With PBEsol ΔSCF on r²SCAN+rVV10 geometries, we obtain for a surface Hf atom (bonded to 4 O, and to C of the adsorbate; 0.8 Å below the adsorbate-free surface's top heavy atom) beside reacted AlMe3 (split into C2H6Al (on Hf and O) and CH3 (on Hf)) on bare monoclinic HfO2(001) (coverage 0.95 per nm²) (remark: its lab check passed, but had no case like this; the surface is metastable, as it has a lower form; other products may be lower; less sure for a transition metal in a compound) a Hf 4f7/2 binding energy shift relative to the substrate peak of -0.29 eV.